Simulation summary

Within optB88-vdW, BiSnNi2 [P-3m1, #164] (m/n superlattice, m = 4, n = 4) is found to have a density of states N(E) averaged over approximately E_F ± 0.4 eV of 0.557 states/eV per atom.
A sheet of GeBiSbTe4 (two layers, turned 180°, Te over Te) was studied in rev-vdW-DF2 (remark: doubtful), where its E_vac − E_F equals 5.33 eV.
Within r2SCAN, SnAlNi2Cu3Ag [Pmm2, #25] (m/n superlattice, m = 1, n = 1) is found to have an avg. distance from Al to its 12 NNs of 2.660 angstrom.
A nanosheet of BiSbSTe2 (180°-twisted bilayer, Te-on-Te stacking) was studied in HSE06 (remark: doubtful), where its EA equals 5.49 eV.